First-principles data

Within rev-vdW-DF2//PBE0-D3(BJ), the gas-phase reaction Zn(C2H5)2 → ZnH(C2H5) + C2H4 (remark: the same calculation in ωB97M-V missed its lab check on main-group barriers) is found to have an activation enthalpy at 298 K (one step) of 171.5 kJ/mol. Within GGA-PBEsol, Mn at an interstitial site in zircon (ZrSiO<sub>4</sub>) (most stable configuration on the diffusion path) (remark: the supercell may bias an open shell's anisotropy; not checked against measurements) is found to have a lowest principal value of the elastic dipole (positive if it expands the crystal) (charge 0) of 9.9 eV, a middle principal value of the elastic dipole (positive if it expands the crystal) (charge 0) of 12.7 eV and a highest principal value of the elastic dipole (positive if it expands the crystal) (charge 0) of 17.5 eV. Within RPBE//r²SCAN+rVV10, the etch step (*O)3Si(OH) + HF(g) + HF(g) → (*O)2SiF(OH) + *OH + HF(g) (HF breaking the Si-O back bond, with a second HF as the proton's relay) on amorphous SiO<sub>2</sub> surface with OSiMe3 and OH coverages of 2.1 and 2.1 nm⁻², respectively (Si center with Si-O distances of 1.60, 1.61, 1.62 and 1.65 Å before reaction, 1.60 Å bond cleaved, 1.45 nm² simulation cell) (remark: not checked against measurements; one patch of a glass that a learned potential made; one site of one small amorphous model) is found to have a co-adsorption energy of both molecules before reaction (negative if bound) of -0.30 eV, a reaction energy (from the separated reactants to the separated products) of 1.12 eV, a reaction energy (from the separated reactants to the separated products, at the best site found) of -0.64 eV and a reaction energy (from the separated reactants to the adsorbed products, before desorption) of 0.99 eV. The reaction O-H* + O-Ta(NMe2)4* → (O)2Ta(NMe2)3* + HNMe2 (later ligand exchange; following O-H* + Ta(NMe2)5 → O-Ta(NMe2)4* + HNMe2; the grafted Ta is bonded to one O of the surface) on Si(100)-(2×1), with one OH and one H on each dimer, and every OH on the same side of the row (1.18 nm² cell) was studied in HSE06-D3(BJ)//r²SCAN+rVV10 (remark: r2SCAN+rVV10 missed its lab check on barriers; may be largely strain), where its activation barrier equals 0.43 eV, its reverse barrier (from the adsorbed products) equals 0.85 eV and its overall barrier (largest rise from any state to a later one, desorption included) equals 0.43 eV. Substitutional Ti on the Zn site in zinc-blende ZnS (F-43m) was studied in DD-RSH-CAM, where its distance from the Ti atom to its nearest neighbour, S (charge +2) equals 2.27 Å, its displacement of the Ti atom from the lattice site (charge +2) equals 0.05 Å, its distance from the Ti atom to its nearest neighbour, S (charge +1) equals 2.35 Å, its displacement of the Ti atom from the lattice site (charge +1) equals 0.05 Å, its distance from the Ti atom to its nearest neighbour, S (charge 0) equals 2.42 Å and its displacement of the Ti atom from the lattice site (charge 0) equals 0.03 Å. Within LDA on PBEsol geometries, randomly placed Cu atoms on Mo sites in Mo (Im-3m) (6.0 per 100 lattice sites) is found to have a density of states at the Fermi level of 0.62 states/(eV atom). Within r²SCAN, a Ga atom (bonded to 4 O; 3.95 Å from the defect) at interstitial H (charge -1; as a hydroxyl; nearest metals Ga at 2.5 Å, Ga at 2.7 Å, Ga at 3.1 Å, Ga at 3.3 Å and Ga at 3.3 Å) in amorphous oxide of Ga and Zn in the atomic ratio 2:1 (remark: such values missed their lab check; a learned potential made the glass; metals trap two of the electrons; includes a lasting rearrangement of the glass; the sign means little, as η is near 1) is found to have a quadrupole coupling C_Q of ⁷¹Ga of -15.8 MHz and a field-gradient asymmetry η of 0.91. Substitutional Bi on the Pb site in rock-salt PbSe (Fm-3m) was studied in DD-RSH-CAM, where its distance from the Bi atom to its nearest neighbour, Se (charge +1) equals 2.94 Å and its displacement of the Bi atom from the lattice site (charge +1) equals 0.01 Å. Within RPBE on rescaled rev-vdW-DF2 geometries, Ta in place of one Ni atom 1.7 Å below the ferromagnetic Ni(100) surface (remark: the same calculation in rev-vdW-DF2 missed its lab check on pure metals) is found to have a substitution energy (Ta taken from solid Ta, Ni returned to ferromagnetic solid Ni) of -1.12 eV and a segregation energy (from the like site 5.2 Å deep, negative if this site is favored) of -0.21 eV. The reaction O-H* + WF6 → O-WF5* + HF (first ligand exchange) on chlorinated α-Al2O3(0001), with 5.1 terminal Cl and 5.1 bridging OH per nm² (1.37 nm² cell) was studied in transition-state theory on HSE06-D3(BJ)//r²SCAN+rVV10 (remark: r2SCAN+rVV10 missed its lab check on barriers; a higher saddle may lie on the way; a lower path may exist; other bonds change too), where its log10 of the rate of crossing the barrier in s⁻¹ (from the gas at 1 Torr, per free site, 100 °C) equals -33.9, its log10 of the rate of crossing the barrier in s⁻¹ (from the gas at 1 Torr, per free site, 200 °C) equals -26.6, its log10 of the rate of crossing the barrier in s⁻¹ (from the gas at 1 Torr, per free site, 300 °C) equals -21.8 and its log10 of the rate of crossing the barrier in s⁻¹ (from the gas at 1 Torr, per free site, 400 °C) equals -18.4. Within r²SCAN, an ordered alloy with Mn substituting for 1 of 8 In atoms in InP (F-43m) (charge-neutral In<sub>7</sub>MnP<sub>8</sub> cell with F-43m symmetry, under [111] uniaxial tensile stress, remaining stresses zero) is found to have a strain energy (at 1% tensile strain) of 0.8 meV/atom, a strain energy (at 2.5% tensile strain) of 4.7 meV/atom, a strain energy (at 5% tensile strain) of 18.5 meV/atom, a strain energy (at 7.5% tensile strain) of 40.9 meV/atom, a strain energy (at 10% tensile strain) of 71.5 meV/atom and a strain energy (at 12.5% tensile strain) of 109.5 meV/atom. The reaction Sn-O + HBr → Sn-Br + H-O of one molecule with one Sn-O bond in SnO<sub>2</sub> glass (at a typical 2.05 Å bond making Sn–O–Sn angles of 102° and 130°, target Sn bonded to 6 O, leaving O to 3 Sn) was studied in r²SCAN+rVV10 (remark: this method missed its lab check on reaction energies; a learned potential made the glass; other bonds change too; the search is unsure in glasses with a metal; includes a lasting rearrangement of the glass), where its reaction energy (from the free gas and the empty glass, negative if favourable) equals 2.59 eV. B on N's site next to Mg on B's site in h-BN (P63/mmc) (at the measured lattice, charge 0, spin 1/2, about C1 symmetry, nucleus: B with 2 B at 1.60 to 1.61 Å, part of the defect and with the most spin) was studied in PBEsol on HSE06 geometries, where its isotropic ¹¹B hyperfine coupling a equals 143 MHz, its axial ¹¹B hyperfine coupling b (A∥ = a + 2b) equals 28.2 MHz, its quadrupole coupling eQVzz/h of ¹¹B equals -5.60 MHz and its net spin on the atom (in its Voronoi cell) equals 0.492 electrons. Within r²SCAN, an O atom (bonded to 1 In and 3 Ga; 2.80 Å from the defect) at interstitial H (charge -1; as H on metal; nearest metals Ga at 1.7 Å, In at 2.1 Å, Ga at 2.5 Å, Ga at 3.1 Å and Ga at 3.4 Å) in amorphous oxide of In and Ga in the atomic ratio 1:2 (remark: such values missed their lab check; a learned potential made the glass; usually not the lowest form at this charge) is found to have a quadrupole coupling C_Q of ¹⁷O of 1.36 MHz and a field-gradient asymmetry η of 0.69. Within r²SCAN, substitutional As on the N site at a mixed-type threading dislocation with b = a + c in AlN (P6<sub>3</sub>mc) (1/3⟨11-23⟩ dislocation on (1-100), line parallel to [0001], energetically preferred core among those found, defect–defect distance along the line 10.0 Å) (remark: this method missed its lab check in Si; the core shifts or is rebuilt, so it depends on the defects' spacing; may not be converged with the cell's size) is found to have a binding energy to the dislocation (positive if they attract, charge 0) of 3.57 eV, a binding energy to the dislocation (positive if they attract, charge +2) of 6.82 eV and a binding energy to the dislocation (positive if they attract, charge +1) of 4.94 eV. The reaction As-Se + HCl → As-Cl + H-Se of one molecule with one As-Se bond in amorphous As2Se3 (at one 2.42 Å bond picked for a low transition state, with the attacked As bonded to 3 Se, and the leaving Se to 2 As at an angle of 105° to the bond) was studied in r²SCAN on r²SCAN+rVV10 geometries (remark: not checked against measurements; a learned potential made the glass), where its energy of the molecule beside the bond before it reacts (relative to the free gas and the empty glass) equals -0.08 eV.